trigonal AlIn2P2Sb [No. 164] | SCAN (remark: doubtful: it includes the strain energy of another functional's geometry) | E_form -0.1 eV atom⁻¹
tetragonal Pd2TiZrSi2 [No. 115] | rSCAN | E_form -0.8 eV atom⁻¹
orthorhombic NbTaCr2C4 [No. 74], ordered Imma structure with 46% unlike-atom pairs | HSE06 (remark: doubtful: it includes the strain energy of another functional's geometry) | E_form -0.2 eV atom⁻¹
rhombohedral WTiS3Se [No. 160] | LDA (remark: doubtful: it includes the strain energy of another functional's geometry) | E_form -1.1 eV atom⁻¹
tetragonal Al4Ga3LiCa2 [No. 115] | r²SCAN+rVV10 | E_form -0.4 eV atom⁻¹
HfAu8 [I4/mmm] | PBEsol | E_form -0.2 eV atom⁻¹
alpha-vanadium(V) oxide [No. 59] | rev-vdW-DF2 (remark: doubtful: it includes the strain energy of another functional's geometry) | E_form -2.4 eV atom⁻¹ [expt.: formation enthalpy = -373 kcal/mol (298 K)]
trigonal Ga4Li4Se7Te [No. 156] | r²SCAN+D3(BJ) | E_form -0.6 eV atom⁻¹
K2Al2Se3S [Pm] | PBEsol | E_form -1.1 eV atom⁻¹
monoclinic ZnPbSSe [No. 10] | PET-OMAD-S (machine-learned potential) | E_form -0.3 eV atom⁻¹
trigonal CsGeO6I [No. 149] | PBEsol (remark: doubtful: two programs disagree under PBEsol) | E_form -1.2 eV atom⁻¹
tetragonal CoRh2Sb [No. 139] | HSE06 | E_form -0.6 eV atom⁻¹
tetragonal Bi3Se3O2 [No. 139] | r²SCAN+D3(BJ) | E_form -0.8 eV atom⁻¹
Au2RuBr6 [R-3] | revTPSS (remark: doubtful: it includes the strain energy of another functional's geometry) | E_form -0.1 eV atom⁻¹
tetragonal NpAg4O5 [No. 87] | SevenNet-0 (machine-learned potential) | E_form -1.2 eV atom⁻¹
LaZr2Si [Cmcm] | PBEsol | E_form -0.4 eV atom⁻¹
trigonal Ge9Si7 [No. 156] | r²SCAN | E_form 0.0 eV atom⁻¹
Zr2VSb [P4/mmm] | BLYP (remark: doubtful: it includes the strain energy of another functional's geometry) | E_form -0.1 eV atom⁻¹
FeCu8 [I4/mmm] | SevenNet-0 (machine-learned potential) | E_form 0.1 eV atom⁻¹
Nb3Ir3Ge2Si [P-62m] | PBEsol | E_form -0.6 eV atom⁻¹
triclinic Zn2AgMgSe4 [No. 1] | LDA (remark: doubtful: it includes the strain energy of another functional's geometry) | E_form -0.5 eV atom⁻¹
trigonal CuYP2S6 [No. 163] | rev-vdW-DF2 | E_form -0.8 eV atom⁻¹
triclinic NiCoFe10 [No. 2] | r²SCAN | E_form -0.1 eV atom⁻¹
hexagonal Al3FeZr2 [No. 194] | r²SCAN (remark: not the ground state; doubtful) | E_form -0.5 eV atom⁻¹
cubic PtFeMnTi [No. 216] | rVV10 | E_form -0.4 eV atom⁻¹
tetragonal InNi2Cu2Lu [No. 115] | PET-OMat-S (machine-learned potential) | E_form -0.3 eV atom⁻¹
tetragonal GaInPt4Hf4Sb2 [No. 82] | PBEsol | E_form -0.9 eV atom⁻¹
tetragonal CuBa2O2F2 [No. 139] | WC (remark: doubtful: it includes the strain energy of another functional's geometry) | E_form -2.8 eV atom⁻¹
rhombohedral In5N2As2Sb [No. 160] | PET-MAD-S 1.6 (machine-learned potential) | E_form 0.0 eV atom⁻¹
orthorhombic CrCuIn2S4 [No. 38] | HSE06 (remark: doubtful: it includes the strain energy of another functional's geometry) | E_form -0.6 eV atom⁻¹
double perovskite BiLuBa2O6 | LDA (remark: doubtful: it includes the strain energy of another functional's geometry) | E_form -2.8 eV atom⁻¹
rhombohedral Zn4HgCd3Se8 [No. 160] | WC (remark: doubtful: it includes the strain energy of another functional's geometry) | E_form -0.5 eV atom⁻¹